First-principles data

one silver atom on an unsupported 1H-WSe2 monolayer with two neighbouring selenium vacancies on the upper side, where it lands from above by r2SCAN+rVV10 (remark: this method missed its lab check) -> out-of-plane position relative to the sheet center plane 2.05 angstrom
diamond cubic Si (Fd-3m), As on Si's site next to Sb on Si's site, charge 0, atom: As with 3 Si at 2.35 to 2.36 Å, part of the defect by PBEsol ΔSCF on r2SCAN geometries (remark: such values missed their lab check; one k-point can split like atoms by about 0.3 eV) -> As 3d XPS chemical shift vs. As on the Si site (q = +1) -1.23 eV
amorphous In-Ga-Zn oxide (In:Ga:Zn = 5:1:6), O atom (of a hydroxyl; neighbours Zn at 2.12 Å (which has 4 O), Zn at 2.18 Å (4 O), In at 2.22 Å (5 O); H at 0.972 Å; 0.97 Å from the defect) at interstitial H (charge +1; as a hydroxyl; nearest metals Zn at 2.5 Å, Zn at 2.6 Å, In at 2.7 Å, In at 3.0 Å and Zn at 3.3 Å), 1 eV broadening, energy scale calibrated to ZnO's measured peak by LAK with a full core hole on r2SCAN geometries (remark: such values missed their lab check; a learned potential made the glass) -> photon energy at which the O K-edge absorption cross section first reaches 0.25 Mb 533.28 eV, centroid energy of the O K-edge absorption spectrum between 528 and 548 eV 539.09 eV, O K-edge XANES peak energy (peak 1 of 2) 535.1 eV, photon energy of O K-edge absorption peak 2 of 2 539.5 eV
ruthenium monosilicide (Pm-3m, #221), C in an interstitial position (C_i), most stable site, C next to 2 Si and 4 Ru, C taken from CH4 with release of H2 by DFT-r2SCAN (remark: not checked against measurements) -> solution energy E_sol excluding zero-point energy 4.88 eV, dissolution energy including zero-point vibrational energy 4.34 eV